Computed values

Formula; System; Method; Remark; log10 of the site-normalized net reaction rate in s⁻¹ at 150 °C, with competing channels neglected; log10 of the site-normalized net reaction rate in s⁻¹ at 250 °C, with competing channels neglected; log10 of the site-normalized net reaction rate in s⁻¹ at 350 °C, with competing channels neglected
amorphous SiO2 with 4.1 OH/nm²; "reaction Mo(CO)6 → Mo(CO)5* + CO at a full inhibitor layer of butyl(dimethylamino)dimethylsilane (bound by SiMe2(nBu)(NMe2) + H* → SiC6H15* + C2H7N; 2.1 per nm²), 1.45 nm² slab cell, gas phase at 10 Pa"; transition-state theory on optB88-vdW//r2SCAN+rVV10; "not checked against measurements; one patch of a glass that a learned potential made; the slab has a lower form; with estimated vibrations"; -13.4; -10.9; -9.2